| Compound | Case | Theory | Remark | Shortest lattice constant [Å] | Middle lattice constant [Å] | Longest lattice constant [Å] | Volume per formula unit [Å³] | Largest displacement from an ideal site [Å] |
|---|---|---|---|---|---|---|---|---|
| anatase cell of 8 TiO₂ units with scandium replacing 2 of the titanium atoms and 2 H in the interstices | lowest-energy config. found, stress = 0, SG P1̄ | r²SCAN+rVV10 | not checked against measurements | 3.825 | 3.825 | 9.795 | 35.82 | 0.51 |
| anatase cell of 8 TiO₂ units with yttrium replacing 1 of the titanium atoms and 1 Li in the interstices | relaxed to zero stress, lowest-energy configuration sampled, SG P1 | r²SCAN+rVV10 | not checked against measurements | 3.791 | 3.873 | 9.968 | 36.59 | 0.66 |
| brookite TiO2 with 1 Be for Ti and 1 O vacancy in 16 formula units | lowest arrangement found, stress-free, space group P1 | r²SCAN+rVV10 | not checked against measurements; the brookite cell is partly reconstructed; the brookite cell's phonons weren't tested | 5.103 | 5.463 | 9.166 | 31.94 | 1.27 |
| α-PbO2-type TiO2 with 1 Sn for Ti in 8 formula units | stress-free, space group C2 | r²SCAN+rVV10 | not checked against measurements; the α-PbO2-type cell's phonons weren't tested | 4.564 | 4.920 | 5.540 | 31.10 | 0.11 |
| anatase polymorph of TiO₂ with substitution of 2 Ti by Y and 2 O by F in every 8 formula units | lowest-energy config. found, stress = 0, SG P1̄ | r²SCAN+rVV10 | not checked against measurements; the anatase cell is partly reconstructed | 3.661 | 3.741 | 10.804 | 36.53 | 1.06 |
| α-PbO₂-type TiO₂ with 1 Te substituted for Ti per 8 formula units | unstressed P1 phase | r²SCAN+rVV10 | not checked against measurements; the α-PbO2-type cell's phonons weren't tested | 4.635 | 4.956 | 5.523 | 31.71 | 0.28 |
| anatase TiO2 with 1 In for Ti and 1 V for Ti in 8 formula units | lowest arrangement found, stress-free, space group Cmm2 | r²SCAN+rVV10 | not checked against measurements | 3.699 | 3.806 | 10.060 | 35.41 | 0.48 |
| brookite TiO2 with 1 Hf for Ti in 8 formula units | stress-free, space group P1 | r²SCAN+rVV10 | not checked against measurements; the brookite cell's phonons weren't tested | 5.168 | 5.480 | 9.261 | 32.78 | 0.16 |